Computed values

* Ir5MnMg2B2 (P4/mbm), neutral antisite Ir on the Mn sublattice (Ir_Mn), 40-atom cell: DFT (PBEsol) (remark: not the ground state) average displacement of first-nearest-neighbor atoms away from the defect site 0.044 Å, largest displacement of a host atom 0.050 Å
* Al2IrLa (Cmcm): MACE-MPA-0 (machine-learned potential) lowest Γ-point phonon frequency excluding acoustic modes (imaginary reported as negative) 65.41 cm-1